First-principles data

DFT-r2SCAN predicts that aluminum (P-3m1, no. 164) has a density of 2.69 g/cm³, an energy above competing phases of 52 meV/atom, a cohesive energy of 3.54 eV/atom and a states at Fermi level of 0.36 per eV per atom. Measurements on Al (Fm-3m) find a cohesive energy of 330 kJ/mol, or 3.42 eV per atom (sublimation enthalpy at 298 K). Measurements on Al (phase not stated) find a density of 2.7 g/cm³ (293 K, cubic).
r2SCAN+rVV10 predicts that Cs2HfTe3 (Cmcm) has a volume of 43.8 Å³/atom.
DFT-r2SCAN gives Sc2GaAlTe6 (Cm, no. 8) a density of 5.05 g/cm³, an energy above competing phases of 83 meV/atom and a cohesive energy of 3.71 eV/atom.
DFT-r2SCAN gives Y4Ir3TaO14 (R-3m) an energy of formation of -2.63 eV/atom.
r2SCAN+rVV10 gives Rb2GaTaSe3S2 (C2, no. 5) a density of 4.52 g/cm³, an energy above competing phases of 35 meV/atom and a cohesive energy of 4.21 eV/atom.
DFT-HSE06 predicts that Ag2Zn3SiO6 (P31m, no. 157) has a net moment of 0.00 μB/atom.
DFT-r2SCAN predicts that the (311) facet of double perovskite strontium aluminum niobate (same facet, different termination) (remark: may be polar) has a surface energy of 2.37 J/m2.
r2SCANh gives Sr8CuSn7O24 (P-1, no. 2) a calculated band gap of 0.81 eV.
DD-r2SCANH gives Al4SiC4 (P63mc) an excess of the least direct gap over the band gap by DD-r2SCANH of 0.72 eV.
r2SCAN+rVV10 predicts that KBa2SbS5 (I4/mcm) has an energy of formation of -1.42 eV/atom.
DFT-r2SCAN predicts that YFe11Si (P4/nmm, no. 129) has a density of 7.04 g/cm³, an energy above competing phases of 26 meV/atom, a cohesive energy of 4.74 eV/atom and a states at Fermi level of 0.80 per eV per atom.
a search for hops corrected in HSE06 (with a learned potential, which alone relaxed some or all structures) predicts that Li3La3W2O12 (Ia-3d, no. 230) (ion: O, by: vacancy, directions: 1) (remark: here with no correction for the supercell's size) has a migration barrier for O by vacancies along the easiest path, by HSE06 of 1.15 eV.
DFT-r2SCAN predicts that the (001) facet of ordered ReGa0.5Al0.5 (P4mm, no. 99) has a surface energy of 1.70 J/m2.
r2SCAN+rVV10 predicts that Cs2Rb3Na2Ag8V5O20 (I222, no. 23) has a net moment of 0.00 μB/atom.
r2SCANh predicts that Ag15InAl16Se24S8 (P1, no. 1) has an energy of formation of -0.81 eV/atom.
DFT-r2SCAN gives Ti2Ir3O10 (Cmmm, no. 65) a net moment of 0.00 μB/atom.
r2SCAN+rVV10 predicts that YInP2 (P3m1) has an energy of formation of -0.89 eV/atom.
DFT-r2SCAN gives CsBa2La4Al3Ti2Ta2O22 (Cmcm, no. 63) an energy of formation of -3.43 eV/atom.
r2SCAN+rVV10 gives Nb8Sn3C6 (P-6m2, no. 187) an energy of formation of -0.55 eV/atom.
DFT-HSE06 gives ordered Ge0.2Si0.8C (P21, no. 4) a calculated least direct gap of 3.39 eV and a calculated band gap with spin-orbit coupling of 3.22 eV.
DFT-r2SCAN predicts that AlW2O6 (P42/mnm, no. 136) has a density of 8.82 g/cm³, an energy above competing phases of 23 meV/atom and a cohesive energy of 6.55 eV/atom.
HSE06, as a correction to r2SCAN+rVV10 gives the (001) facet of Bi5HfO7(NO3)4F (P1, no. 1) (remark: from the mean of two unlike faces) an ionisation energy by HSE06 of 8.80 eV and an electron affinity by HSE06 at the most stable face of 5.24 eV.
r2SCAN+rVV10 gives Ca3SiO4(O2) (C2/c) a density of 3.14 g/cm³, an energy above competing phases of 38 meV/atom and a cohesive energy of 5.83 eV/atom.
DFT-r2SCAN gives the (100) facet of Al8SnO14 (C2/m, no. 12) (on: cation) an adsorption energy of H2O on a metal or metalloid ion of -0.81 eV, an adsorption energy of NH3 on a metal or metalloid ion of -1.06 eV and an adsorption energy of H2O on a metal or metalloid ion less that of NH3 of 0.24 eV.